Simulation summary

formula & space group & system & theory & outward displacement of the outermost Ca atoms relative to the slab centre [angstrom] \\
\hline
(100) CaCu4In surface & #216 & outermost layer half a plane of Ca, subsurface 2 Cu & r2SCAN & -0.02 \\